Compound  Symmetry  System  Theory  Specific surface energy [J/m2]
RuCuBe2  P4/mmm  (001) surface  r2SCAN meta-GGA  2.55
Ta$_6$Zn$_7$  #166  (11-26) surface  r2SCAN meta-GGA  2.39
Co6Zn2CN  P4/mmm  (201) surface  r2SCAN meta-GGA  2.00
Y8NbPd7Bi8  F-43m  (210) surface  r2SCAN meta-GGA  1.08
Fe$_{11}$Os$_5$  #123  (210) surface  r2SCAN meta-GGA  2.97
MgZr$_4$N$_5$  #87  (001) surface  r2SCAN meta-GGA  1.57
Hg$_2$Ge$_2$As$_3$P  #5  (11-1) surface  r2SCAN+rVV10  0.65
Mn$_3$Fe$_3$Si$_2$  #160  (01-15) surface  r2SCAN meta-GGA  2.00
GdMnAl$_4$  #51  (102) surface  r2SCAN meta-GGA  1.39
PrZnSbO  #129  (101) surface  r2SCAN meta-GGA  0.74
sudburyite (PdSb)  P63/mmc  (20-21) surface  r2SCAN meta-GGA  0.77
Er-Cu-Be compound ErCu4Be  #160  (10-11) face  r2SCAN meta-GGA  1.71